Calculated properties

Ag4In (No. 87); vdW-DF2; mean density of states in a window of roughly ±0.4 eV centred on E_F 0.302 states/eV per atom; Hill shear modulus 11.65 GPa; E_VRH 32.41 GPa; elastic stiffness constant C11 61.42 GPa; elastic stiffness constant C12 38.59 GPa; elastic stiffness constant C13 47.25 GPa
Ni6PtGe4 (No. 156); rMS-RPBEl; mean density of states in a window of roughly ±0.4 eV centred on E_F 0.579 states/eV per atom
Sc5Sn3 (P63/mcm); GGA-PBEsol; mean density of states in a window of roughly ±0.4 eV centred on E_F 0.769 states/eV per atom
In3Se4 (R-3m), Co substituting for In (3-fold site), 1 in 12; BEEF-vdW; mean density of states in a window of roughly ±0.4 eV centred on E_F 0.235 states/eV per atom; spin polarization near the Fermi level -24.27 %; total spin magnetic moment of the cell 2.695 μ_B; largest on-site spin moment 2.160 μ_B
A15 triniobium aluminide (No. 223), platinum replacing aluminum, 12.5% Pt doping; HSE06 hybrid DFT; mean density of states in a window of roughly ±0.4 eV centred on E_F 0.886 states/eV per atom
Y3Ir2In4 (No. 174), gold replacing iridium (next to 3 In and 6 Y), 8.33% Au doping; HSE06 hybrid DFT; mean density of states in a window of roughly ±0.4 eV centred on E_F 0.428 states/eV per atom
WPd2 (No. 139), molybdenum replacing tungsten, 20% Mo doping; HSE06 hybrid DFT; mean density of states in a window of roughly ±0.4 eV centred on E_F 0.552 states/eV per atom
Zr2MoGe6 (C222), neutral Mo-on-Zr antisite, 36-atom cell; SCAN; mean density of states in a window of roughly ±0.4 eV centred on E_F 0.337 states/eV per atom